At the PET-MAD-S 1.6 (machine-learned potential) level, InAlAsSb(11-20) in R3m, No. 160 (slab thickness = 4.4 Å) shows a surface formation energy of 0.4 J m⁻².
According to DFT-PBEsol, bct indium(1 0 0) (slab thickness = 6.7 Å) has a surface formation energy of 0.5 J m⁻². Experiment gives In (I4/mmm) a mean surface energy of 0.6 J/m².
At the DFT-PBE level, CsCl-type GdZn(1 1 0) (slab thickness = 5.1 Å) shows a surface formation energy of 1.0 J m⁻².
At the DFT-PBE level, the (11-20) surface of AgCuCl2 in P3m1 (7.9 Å film) shows a surface formation energy of 0.0 J m⁻².
At the DFT (LDA) level, bismuth selenoiodide(0 1 0) in Pnma, No. 62 (slab thickness = 6.3 Å) shows a surface formation energy of 0.5 J m⁻².
According to PET-MAD-S 1.6 (machine-learned potential), the (010) surface of Ba2Ge in Pnma (5.5 Å film) has a surface formation energy of 0.3 J m⁻².
At the DFT-PBE level, nickel monosilicide(0 1 0) in Pmmn, No. 59 (slab thickness = 11.4 Å) shows a surface formation energy of 1.6 J m⁻².
According to PBEsol+D3, the (11-20) surface of GaAlNP in P3m1 (3.5 Å film) (remark: doubtful: it includes the strain energy of another functional's geometry) has a surface formation energy of 0.7 J m⁻².
At the DFT-PBE level, Mg<sub>5</sub>ZnO<sub>6</sub>(10-10) in P31m, No. 157 (slab thickness = 5.0 Å) shows a surface formation energy of 1.4 J m⁻².
According to DFT-PBE, TiTa<sub>2</sub>Si<sub>6</sub>(0 0 1) in C222, No. 21 (slab thickness = 6.6 Å) (remark: doubtful: it includes the strain energy of another functional's geometry) has a surface formation energy of 2.4 J m⁻².
According to r2SCAN+D4, the (001) surface of MgF2 in Pa-3 (10.0 Å film) (remark: doubtful: it includes the strain energy of another functional's geometry) has a surface formation energy of 1.0 J m⁻².
According to DFT-PBE, MgAg(10-10) in R-3m, No. 166 (slab thickness = 4.3 Å) (remark: doubtful: it includes the strain energy of another functional's geometry) has a surface formation energy of 0.9 J m⁻².